Computed values

## interstitial Hf in amorphous Ti37Al27C36, initially placed in the largest voids and relaxed, averaged over sites
r²SCAN results
remark: a learned potential made the glass
magnetic moment of Hf (at the easiest hop's saddle): 0.0 μB
distance from Hf to its nearest atom (at the easiest hop's saddle): 2.19 Å